Computed values

According to DFT (r2SCAN), a (101)-oriented Zr<sub>4</sub>NiBi<sub>2</sub> surface (space group I4/mcm) (4.6-Å-thick slab) has a specific surface energy of 1.3 J/m².
According to vdW-DF3-opt1, the (101) surface of Ti5Te4 (space group I4/m) (10.3 Å film) has a mean density of states in a window of roughly ±0.2 eV centred on E<sub>F</sub> of 1.035 states/eV per atom.
According to r2SCAN+rVV10, a (100)-oriented KNaCdSnS<sub>4</sub> surface (space group I-4) (7.0-Å-thick slab) has an ionization potential of 6.4 eV.
According to r2SCAN+D3(BJ), the neutral As self-interstitial (As<sub>i</sub>) in MoAs (space group P3m1) (36-atom cell, As-rich growth conditions) has a formation enthalpy of 5.6 eV.
At the hybrid DFT (HSE06) level, neutral Cu on the Au site (Cu<sub>Au</sub>) in Pd<sub>5</sub>Au<sub>2</sub>Cu (space group I4/mmm) (32-atom simulation cell, with respect to the elemental phases) (remark: doubtful: it includes the strain energy of another functional's geometry) shows a formation enthalpy of 0.0 eV.
According to hybrid DFT (HSE06), the (100) surface of SnGe (space group P21) (12.6 Å film, hydrogen-capped) has a film thickness t between the outermost non-hydrogen atom centers of 11.76 Å and a minimum interatomic distance excluding H atoms of 2.481 Å.
According to HSE03+SOC, a (100)-oriented Pd<sub>2</sub>AuGa<sub>2</sub> surface (space group P4/mbm) (7.1-Å-thick slab) (remark: doubtful) has a mean density of states in a window of roughly ±0.2 eV centred on E<sub>F</sub> of 0.410 states/eV per atom.
According to r2SCAN+rVV10, RbKFe<sub>2</sub>Se<sub>4</sub> (space group C2) has a highest spin magnetic moment among all atomic sites of 3.392 μB.
At the hybrid DFT (HSE06) level, a neutral Te-on-S antisite in Zn4SSeTe2 (space group I-4) (32-atom cell, from the pure elements) (remark: doubtful: it includes the strain energy of another functional's geometry) shows a formation enthalpy of 0.9 eV.
At the DFT (r2SCAN) level, Sc<sub>6</sub>Sn<sub>2</sub>O (space group P-3m1) shows a lattice constant a of 6.323 Å, a unit-cell edge length c of 5.151 Å, a theoretical density of 4.871 g/cm3, a mean NN distance of 2.427 Å and a shortest interatomic distance of 2.222 Å.
At the DFT (r2SCAN) level, a neutral vacant Sb site (Va<sub>Sb</sub>) (site 2 of 3) in Ga<sub>8</sub>PAs<sub>4</sub>Sb<sub>3</sub> (space group R3m) (48-atom simulation cell) (remark: doubtful) shows a total spin magnetic moment of the cell of 0.375 μB and a highest spin magnetic moment among all atomic sites of 0.047 μB.
According to DFT (r2SCAN), a neutral Ga vacancy (site 1 of 3) in In3Ga3Al2Sb8 (space group Cm) (48-atom cell) has a mean outward displacement of first-shell atoms from the defect site of -0.501 Å and a maximum displacement of a host atom from its unrelaxed position of 2.113 Å.
According to DFT (LDA), a 2D form of GeRhTe<sub>3</sub> (space group R-3) (1 ML) (remark: doubtful: it includes the strain energy of another functional's geometry) has a ΔH<sub>f</sub> of -0.2 eV per atom.
According to LDA+U, As on the O site (As<sub>O</sub>) in 3R-ScCuO<sub>2</sub> (7.14% As substitution) has a total spin magnetic moment of the cell of 1 μB and a highest spin magnetic moment among all atomic sites of 0.246 μB.
At the r2SCAN+rVV10 level, CdMn2Br6 (space group P-31m) shows a ΔH<sub>f</sub> of -1.4 eV per atom.
At the rVV10 level, the (010) surface of Na2US3 (space group C2/m) (17.8 Å film) (remark: doubtful: it includes the strain energy of another functional's geometry) shows a specific surface energy of 1.2 J/m².